First-principles data

* adlayer of CuCp on Cu(111), A = 0.9 nm²: optB88-vdW//rev-vdW-DF2 (remark: not checked against measurements) E_f per adsorbate at 1.1 nm⁻² (average, referenced to Cu(s), CH4(g) and H2(g)) 5.76 eV, E_f per adsorbate at 3.3 nm⁻² (average, referenced to Cu(s), CH4(g) and H2(g)) 5.60 eV, E_f per adsorbate at 4.4 nm⁻² (average, referenced to Cu(s), CH4(g) and H2(g)) 5.80 eV
* atomic titanium adsorbed as a layer on Al-terminated Al3Ti(110), A = 1.4 nm²: optB88-vdW//rev-vdW-DF2 (remark: not checked against measurements; the surface itself rearranges; the program warned about an electronic state) mean formation energy per adsorbate at 17.1 per nm², against Ti(s) 0.27 eV, mean formation energy per adsorbate at 17.9 per nm², against Ti(s) 0.27 eV
* CHC/Al3Ta(110) adlayer system with Al termination, A = 1.4 nm²: rev-vdW-DF2 (remark: not checked against measurements; the surface itself rearranges; may be far too high, as forms that rebuild the surface were set aside) average formation energy per adsorbate at a coverage of 10.8 nm⁻², relative to gas-phase CH4 and H2 3.61 eV
* OH adlayer on the Sc/Si-terminated ScSi(010) surface (c < a < b), A = 1.16 nm²: optB88-vdW//rev-vdW-DF2 (remark: not checked against measurements; the surface itself rearranges; may be far too high, as forms that rebuild the surface were set aside) average formation energy per adsorbate at a coverage of 14.6 nm⁻², relative to gas-phase H2O and H2 -1.51 eV, average formation energy per adsorbate at a coverage of 15.5 nm⁻², relative to gas-phase H2O and H2 -1.41 eV
* an adlayer of CHC on Si-terminated tetragonal MoSi2(112), 1.24 nm² cell: optB88-vdW//rev-vdW-DF2 (remark: not checked against measurements; the surface itself rearranges) average formation energy per adsorbate at a coverage of 0.8 nm⁻², relative to gas-phase CH4 and H2 2.39 eV, average formation energy per adsorbate at a coverage of 2.4 nm⁻², relative to gas-phase CH4 and H2 2.55 eV, average formation energy per adsorbate at a coverage of 4.8 nm⁻², relative to gas-phase CH4 and H2 2.86 eV, average formation energy per adsorbate at a coverage of 5.6 nm⁻², relative to gas-phase CH4 and H2 2.86 eV, average formation energy per adsorbate at a coverage of 7.3 nm⁻², relative to gas-phase CH4 and H2 2.99 eV, average formation energy per adsorbate at a coverage of 8.1 nm⁻², relative to gas-phase CH4 and H2 3.05 eV
* an adlayer of SiF on Si-terminated NiSi2(111), 1.15 nm² cell: optB88-vdW//rev-vdW-DF2 (remark: not checked against measurements) integral formation energy per adsorbate at 0.9 nm⁻² coverage, vs. HF(g), SiH4(g) and H2(g) -1.04 eV, integral formation energy per adsorbate at 5.2 nm⁻² coverage, vs. HF(g), SiH4(g) and H2(g) -1.54 eV, integral formation energy per adsorbate at 7.8 nm⁻² coverage, vs. HF(g), SiH4(g) and H2(g) -1.29 eV, integral formation energy per adsorbate at 10.4 nm⁻² coverage, vs. HF(g), SiH4(g) and H2(g) -1.21 eV, integral formation energy per adsorbate at 12.2 nm⁻² coverage, vs. HF(g), SiH4(g) and H2(g) -1.06 eV
* an adlayer of (CH3)3CN on Si-terminated Mo5Si3(110), 1.01 nm² cell: optB88-vdW//rev-vdW-DF2 (remark: not checked against measurements; the surface itself rearranges; at best metastable in rev-vdW-DF2; a forced packing, past saturation) integral formation energy per adsorbate at 6.0 nm⁻² coverage, vs. CH4(g), NH3(g) and H2(g) 3.96 eV
* adlayer of dmap on Ni-terminated δ-Ni2Si(100) (axes b < a < c), 1.57 nm² cell, dmap: 1-dimethylamino-2-propoxide: r²SCAN+rVV10//rev-vdW-DF2 (remark: not checked against measurements) coverage-dependent average formation energy per adsorbate, θ = 0.6 nm⁻², relative to CH4, H2O, NH3 and H2 in the gas phase 2.77 eV, coverage-dependent average formation energy per adsorbate, θ = 1.3 nm⁻², relative to CH4, H2O, NH3 and H2 in the gas phase 2.83 eV, coverage-dependent average formation energy per adsorbate, θ = 1.9 nm⁻², relative to CH4, H2O, NH3 and H2 in the gas phase 2.95 eV, coverage-dependent average formation energy per adsorbate, θ = 2.5 nm⁻², relative to CH4, H2O, NH3 and H2 in the gas phase 3.35 eV, coverage-dependent average formation energy per adsorbate, θ = 3.2 nm⁻², relative to CH4, H2O, NH3 and H2 in the gas phase 3.64 eV